Computed values

[rev-vdW-DF2] bare RuAl(110), ordered monolayer of the amine C10H6F17N (R-NH2 → RNH2*, R = 1H,1H,2H,2H-perfluorodecyl) (remark: not checked against measurements; r2SCAN+rVV10's magnetism here may be an artefact; a small difference, which magnifies errors): ΔE_rxn per additional molecule for a coverage change from 2.28 to 2.66 nm⁻² (exothermic if negative) = -1.2 eV, ΔE_rxn per additional molecule for a coverage change from 2.66 to 3.19 nm⁻² (exothermic if negative) = -1.9 eV
[optB88-vdW on rev-vdW-DF2 geometries] bare rutile SnO2(110), ordered monolayer of the sulfonic acid C12H26O3S (R-SO3H → RSO3* + H*, R = dodecyl, H* on a surface anion) (remark: not checked against measurements; sensitive to the slab's thickness; a small difference, which magnifies errors): ΔE_rxn per additional molecule for a coverage change from 2.33 to 3.11 nm⁻² (exothermic if negative) = -3.4 eV
[rev-vdW-DF2] adsorbate-free Al(111) surface, ordered monolayer of the carboxylic acid C8H8O2 (R-COOH → RCOO* + ½ H2, R = benzyl) (remark: not checked against measurements; a thicker slab binds a little more weakly; a small difference, which magnifies errors): ΔE_rxn per additional molecule for a coverage change from 3.63 to 4.15 nm⁻² (exothermic if negative) = -0.9 eV, ΔE_rxn per additional molecule for a coverage change from 4.15 to 4.84 nm⁻² (exothermic if negative) = -1.7 eV
[BEEF-vdW on rev-vdW-DF2 geometries] bare GaN(10-10) surface, ordered monolayer of the carboxylic acid C13H26O2 (R-COOH → RCOO* + H*, R = dodecyl, H* on a surface anion) (remark: not checked against measurements; a small difference, which magnifies errors): ΔE_rxn per additional molecule for a coverage change from 2.43 to 3.04 nm⁻² (exothermic if negative) = -4.3 eV, ΔE_rxn per additional molecule for a coverage change from 3.04 to 4.06 nm⁻² (exothermic if negative) = -2.5 eV
[rev-vdW-DF2] hydroxylated wurtzite ZnO(0001), with 5.6 bridging OH per nm², ordered monolayer of the aminosilane C8H21NSi (O-H* + R-SiMe2(NMe2) → O-SiMe2R* + HNMe2, R = butyl) (remark: not checked against measurements; the polar slab has an unscreened field; a small difference, which magnifies errors): ΔE_rxn per additional molecule for a coverage change from 2.22 to 2.77 nm⁻² (exothermic if negative) = -1.3 eV
[rev-vdW-DF2] bare (001) facet of the β polymorph of Mo2N, ordered monolayer of the amine C18H39N (R-NH2 → RNH2*, R = octadecyl) (remark: not checked against measurements; r2SCAN+rVV10's magnetism here may be an artefact; the uncoated surface has a lower, rebuilt form; a small difference, which magnifies errors): ΔE_rxn per additional molecule for a coverage change from 3.69 to 5.54 nm⁻² (exothermic if negative) = -2.0 eV
[rev-vdW-DF2] bare NiAl(110) surface, ordered monolayer of the phosphonic acid C11H23O3P (R-PO(OH)2 → RPO3H* + ½ H2, R = undec-10-enyl) (remark: not checked against measurements; a small difference, which magnifies errors): ΔE_rxn per additional molecule for a coverage change from 3.46 to 4.33 nm⁻² (exothermic if negative) = -3.6 eV
[BEEF-vdW on rev-vdW-DF2 geometries] adsorbate-free Ta(110) surface, ordered monolayer of the amine C18H39N (R-NH2 → RNH2*, R = octadecyl) (remark: not checked against measurements; a small difference, which magnifies errors): ΔE_rxn per additional molecule for a coverage change from 3.72 to 4.35 nm⁻² (exothermic if negative) = -2.7 eV, ΔE_rxn per additional molecule for a coverage change from 4.35 to 5.21 nm⁻² (exothermic if negative) = -0.9 eV
[rev-vdW-DF2] bare RuO2(110), ordered monolayer of the amine C12H27N (R-NH2 → RNH2*, R = dodecyl) (remark: not checked against measurements; r2SCAN+rVV10's magnetism here may be an artefact; a small difference, which magnifies errors; at one density or more, without spin, though the layer may be magnetic): ΔE_rxn per additional molecule for a coverage change from 2.55 to 3.40 nm⁻² (exothermic if negative) = -2.2 eV
[optB88-vdW on rev-vdW-DF2 geometries] bare rutile TiO2(110), ordered monolayer of the carboxylic acid C7H6O2 (R-COOH → RCOO* + H*, R = phenyl, H* on a surface anion) (remark: not checked against measurements; sensitive to the slab's thickness; a small difference, which magnifies errors): ΔE_rxn per additional molecule for a coverage change from 2.61 to 3.49 nm⁻² (exothermic if negative) = -1.8 eV
[rev-vdW-DF2] adsorbate-free W(110) surface, ordered monolayer of the carboxylic acid C7H5F9O2 (R-COOH → RCOO* + ½ H2, R = 1H,1H,2H,2H-perfluorohexyl) (remark: not checked against measurements; a small difference, which magnifies errors; at one density or more, a carboxylate has bent over, and binds through its carbon too): ΔE_rxn per additional molecule for a coverage change from 2.36 to 2.83 nm⁻² (exothermic if negative) = -1.7 eV, ΔE_rxn per additional molecule for a coverage change from 2.83 to 3.54 nm⁻² (exothermic if negative) = -2.9 eV
[rev-vdW-DF2] bare monoclinic HfO2(-111) substrate, ordered monolayer of the phosphonic acid C6H2F5O3P (R-PO(OH)2 → RPO3H* + H*, R = pentafluorophenyl, H* on a surface anion) (remark: not checked against measurements; a small difference, which magnifies errors; at one density or more, protons moved, so the layer isn't quite the equation's product): ΔE_rxn per additional molecule for a coverage change from 2.29 to 3.44 nm⁻² (exothermic if negative) = -2.6 eV
[rev-vdW-DF2] adsorbate-free Ru(0001) surface, ordered monolayer of the phosphonic acid C12H27O3P (R-PO(OH)2 → RPO3H* + ½ H2, R = dodecyl) (remark: not checked against measurements; a small difference, which magnifies errors): ΔE_rxn per additional molecule for a coverage change from 3.17 to 3.97 nm⁻² (exothermic if negative) = -3.3 eV, ΔE_rxn per additional molecule for a coverage change from 3.97 to 4.54 nm⁻² (exothermic if negative) = -3.3 eV
[optB88-vdW on rev-vdW-DF2 geometries] bare CoSi2(111), ending in a Si-Co-Si trilayer, ordered monolayer of the phosphonic acid C4H11O3P (R-PO(OH)2 → RPO3H* + ½ H2, R = butyl) (remark: not checked against measurements; a small difference, which magnifies errors; at one density or more, a packing that reacted further is lower, so the layer may not last; at one density or more, a proton has passed between the heads, so the equation gives their average form; at one density or more, includes a rearrangement of the surface): ΔE_rxn per additional molecule for a coverage change from 3.28 to 4.10 nm⁻² (exothermic if negative) = -3.0 eV
[BEEF-vdW on rev-vdW-DF2 geometries] bare β-Ga2O3(010), ordered monolayer of the thiol C6H6S (R-SH → RS* + H*, R = phenyl, H* on a surface anion) (remark: not checked against measurements; the uncoated surface has a lower, rebuilt form; a small difference, which magnifies errors): ΔE_rxn per additional molecule for a coverage change from 1.46 to 2.91 nm⁻² (exothermic if negative) = -1.7 eV, ΔE_rxn per additional molecule for a coverage change from 2.91 to 4.37 nm⁻² (exothermic if negative) = -0.8 eV
[rev-vdW-DF2] bare tetragonal SrTiO3(001), SrO-ended, ordered monolayer of the phosphonic acid C12H27O3P (R-PO(OH)2 → RPO3H* + H*, R = dodecyl, H* on a surface anion) (remark: not checked against measurements; a small difference, which magnifies errors; at one density or more, protons moved, so the layer isn't quite the equation's product; at one density or more, includes a rearrangement of the surface): ΔE_rxn per additional molecule for a coverage change from 2.20 to 3.30 nm⁻² (exothermic if negative) = -3.7 eV, ΔE_rxn per additional molecule for a coverage change from 3.30 to 4.95 nm⁻² (exothermic if negative) = -2.9 eV
[optB88-vdW on rev-vdW-DF2 geometries] H-passivated Ge(111) surface with one H per top-layer Ge, ordered monolayer of the alkyne C10H18 (Ge-H* + R-C≡CH → Ge-CH=CHR*, R = octyl) (remark: not checked against measurements; a small difference, which magnifies errors): ΔE_rxn per additional molecule for a coverage change from 3.61 to 4.81 nm⁻² (exothermic if negative) = -3.1 eV
[optB88-vdW on rev-vdW-DF2 geometries] bare Ni(111), ordered monolayer of the carboxylic acid C13H10O2 (R-COOH → RCOO* + ½ H2, R = biphenyl-4-yl) (remark: not checked against measurements; a small difference, which magnifies errors): ΔE_rxn per additional molecule for a coverage change from 3.21 to 3.85 nm⁻² (exothermic if negative) = -2.6 eV, ΔE_rxn per additional molecule for a coverage change from 3.85 to 4.81 nm⁻² (exothermic if negative) = -2.1 eV
[rev-vdW-DF2] adsorbate-free Cu(110) surface, ordered monolayer of the thiol C6H6S (R-SH → RS* + ½ H2, R = phenyl) (remark: not checked against measurements; without the metal adatoms that real thiolates bind; a thicker slab binds a little more weakly; a small difference, which magnifies errors; at one density or more, a ring has leant over, and binds through its carbons): ΔE_rxn per additional molecule for a coverage change from 3.19 to 3.72 nm⁻² (exothermic if negative) = -1.2 eV
[r²SCAN+rVV10 on rev-vdW-DF2 geometries] adsorbate-free hexagonal-phase La2O3(0001), ordered monolayer of the amine C8H19N (R-NH2 → RNH2*, R = octyl) (remark: not checked against measurements; a small difference, which magnifies errors): ΔE_rxn per additional molecule for a coverage change from 2.99 to 3.74 nm⁻² (exothermic if negative) = -1.5 eV, ΔE_rxn per additional molecule for a coverage change from 3.74 to 4.99 nm⁻² (exothermic if negative) = -0.4 eV
[BEEF-vdW on rev-vdW-DF2 geometries] bare Co(0001), ordered monolayer of the sulfonic acid C6H6O3S (R-SO3H → RSO3* + ½ H2, R = phenyl) (remark: not checked against measurements; a small difference, which magnifies errors): ΔE_rxn per additional molecule for a coverage change from 3.17 to 3.81 nm⁻² (exothermic if negative) = -1.7 eV, ΔE_rxn per additional molecule for a coverage change from 3.81 to 4.76 nm⁻² (exothermic if negative) = -0.6 eV
[rev-vdW-DF2] adsorbate-free Pt(111) surface, ordered monolayer of the sulfonic acid C18H38O3S (R-SO3H → RSO3* + ½ H2, R = octadecyl) (remark: not checked against measurements; a small difference, which magnifies errors; at one density or more, includes a rearrangement of the surface): ΔE_rxn per additional molecule for a coverage change from 3.75 to 4.28 nm⁻² (exothermic if negative) = -2.3 eV, ΔE_rxn per additional molecule for a coverage change from 4.28 to 5.00 nm⁻² (exothermic if negative) = -0.7 eV
[rev-vdW-DF2] adsorbate-free Rh(111) surface, ordered monolayer of the alkyne C20H38 (R-C≡CH → RCC* + ½ H2, R = octadecyl) (remark: not checked against measurements; a small difference, which magnifies errors): ΔE_rxn per additional molecule for a coverage change from 4.02 to 4.60 nm⁻² (exothermic if negative) = -3.1 eV, ΔE_rxn per additional molecule for a coverage change from 4.60 to 5.36 nm⁻² (exothermic if negative) = -2.6 eV
[r²SCAN+rVV10 on rev-vdW-DF2 geometries] bare MgO(100) surface, ordered monolayer of the alcohol C12H26O (R-OH → RO* + H*, R = dodecyl, H* on a surface anion) (remark: not checked against measurements; a small difference, which magnifies errors; at one density or more, protons moved, so the layer isn't quite the equation's product): ΔE_rxn per additional molecule for a coverage change from 3.25 to 3.79 nm⁻² (exothermic if negative) = -1.6 eV, ΔE_rxn per additional molecule for a coverage change from 3.79 to 4.55 nm⁻² (exothermic if negative) = -2.6 eV